Formula, Symmetry, Case, Method, Result, experiment
ordered GaP0.25As0.75, Amm2, -, DFT (PBE), lattice constant a 4.021 Å; b-axis lattice constant 8.043 Å; unit-cell edge length c 11.37 Å; crystallographic density D_x 4.830 g cm⁻³; average nearest-neighbor distance 2.439 Å; smallest first-neighbour distance of phosphorus 2.411 Å, -
CdHg3SeTe3, P4/mmm, -, DFT (PBEsol), lattice constant a 5.939 Å; unit-cell edge length c 5.919 Å; crystallographic density D_x 9.353 g cm⁻³; average nearest-neighbor distance 2.959 Å, -
Mg2AsI, R3m, pressure: 2 GPa, DFT (PBE), lattice constant a 4.394 Å; unit-cell edge length c 21.68 Å; crystallographic density D_x 3.441 g cm⁻³; average nearest-neighbor distance 2.596 Å, -
TiNiSi4, F222, -, DFT (PBEsol), lattice constant a 4.647 Å; b-axis lattice constant 7.872 Å; unit-cell edge length c 8.535 Å; crystallographic density D_x 4.656 g cm⁻³; average nearest-neighbor distance 2.513 Å; smallest first-neighbour distance of silicon 2.508 Å, -
ZnMg2O3, C2/m, under biaxial strain of -3% in the (001) plane, DFT (PBEsol), lattice constant a 9.632 Å; b-axis lattice constant 2.904 Å; unit-cell edge length c 8.597 Å; crystallographic density D_x 4.916 g cm⁻³; average nearest-neighbor distance 2.056 Å; smallest first-neighbour distance of zinc 2.072 Å, -
YFeB2, Pnma, -, DFT (PBE), lattice constant a 5.808 Å; b-axis lattice constant 5.203 Å; unit-cell edge length c 6.127 Å, -
NiPdTe4, P2/m, under biaxial strain of -3% in the (001) plane, PBE+D3(BJ), lattice constant a 4.921 Å; b-axis lattice constant 3.812 Å; unit-cell edge length c 7.058 Å; crystallographic density D_x 8.477 g cm⁻³; average nearest-neighbor distance 2.592 Å; smallest first-neighbour distance of palladium 2.688 Å, -
spinel FeCr2S4, Fd-3m, at 4 GPa, DFT (PBE), lattice constant a 9.746 Å; crystallographic density D_x 4.134 g cm⁻³; average nearest-neighbor distance 2.271 Å; smallest first-neighbour distance of sulfur 2.232 Å; longest S bond length in the first coordination shell 2.368 Å; relative change in volume ΔV/V_0 -4.478 %, "FeCr2S4 (daubreeite, spinel type, Fd-3m) at ambient pressure: a = 9.966 Å (298 K, X-ray diffraction); FeCr2S4 (daubréelite, Fd-3m) at ambient pressure: density 3.81 g/cm³ (measured density, natural mineral)"
TiZrBa2O6, Pmm2, -, DFT (PBE), lattice constant a 4.143 Å; b-axis lattice constant 8.186 Å; unit-cell edge length c 4.223 Å; crystallographic density D_x 5.910 g cm⁻³; average nearest-neighbor distance 2.154 Å, -
AlGaO3, R3m, -, PBE+D3(BJ), lattice constant a 3.018 Å; unit-cell edge length c 19.73 Å; crystallographic density D_x 4.631 g cm⁻³; average nearest-neighbor distance 1.858 Å; smallest first-neighbour distance of gallium 1.838 Å; longest Ga bond length in the first coordination shell 1.840 Å, -
NiCoMoSi6, P3m1, pressure: 4.5 GPa, DFT (PBEsol), lattice constant a 3.650 Å; unit-cell edge length c 10.38 Å; crystallographic density D_x 5.296 g cm⁻³; average nearest-neighbor distance 2.287 Å; avg. NN distance at the Mo site (8 neighbors) 2.557 Å, -
BiRbO2, R-3m, -, DFT (PBE), lattice constant a 3.661 Å; unit-cell edge length c 19.78 Å; crystallographic density D_x 7.083 g cm⁻³; average nearest-neighbor distance 2.581 Å, -
Cr3InO4Cl4, -, 2D sheet, DFT (PBEsol), lattice constant a 6.549 Å; b-axis lattice constant 7.745 Å; average nearest-neighbor distance 2.108 Å; separation of the outermost nuclei along the surface normal 5.193 Å; smallest first-neighbour distance of chromium 1.949 Å; longest Cr bond length in the first coordination shell 2.045 Å, -
GaAuSeTe, P3m1, pressure: 2 GPa, DFT (PBE), lattice constant a 4.316 Å; unit-cell edge length c 6.922 Å; crystallographic density D_x 7.038 g cm⁻³; average nearest-neighbor distance 2.525 Å; avg. NN distance at the Ga site (4 neighbors) 2.657 Å, -
24R-SiC, -, under biaxial strain of -0.75% in the (0001) plane, DFT (PBEsol), lattice constant a 3.058 Å; unit-cell edge length c 60.54 Å; crystallographic density D_x 3.259 g cm⁻³; average nearest-neighbor distance 1.876 Å; smallest first-neighbour distance of silicon 1.875 Å; longest Si bond length in the first coordination shell 1.892 Å, "unstrained SiC (21R, R3m): a = 3.08, c = 52.89 Å; unstrained SiC (α, P63mc): density 3.2 g/cm³ (ceramic, sintered)"
Bi2GaTl, P4/mmm, -, DFT (PBEsol), lattice constant a 3.650 Å; unit-cell edge length c 8.116 Å; crystallographic density D_x 10.63 g cm⁻³; average nearest-neighbor distance 3.203 Å, -